Computed values

Q: What does r²SCAN give for CoGe2Lu [Cmcm, No. 63]?
A: The net moment is 0.00 μB per atom.

Task: estimate the r²SCAN result for lutetium oxysulfide [Pnma, No. 62].
Answer: density 8.95 g/cm³, energy above competing phases 105 meV/atom and cohesive energy 6.81 eV/atom
In the lab, Lu2O2S (hexagonal, P-3m1) shows a density of 9.02 g/cm³.

Q: What does HSE give for Br3SrTl [Pnma, No. 62]?
A: The computed least direct gap is 4.63 eV.

Q: What does r2SCAN+U fit to orders, Monte Carlo give for cobalt(III) fluoride [C2/c, No. 15]?
A: The Néel temperature by the fit to orders is 373 K.
Experiment gives CoF3 (rhombohedral) a Néel temperature of 460 K (G-type).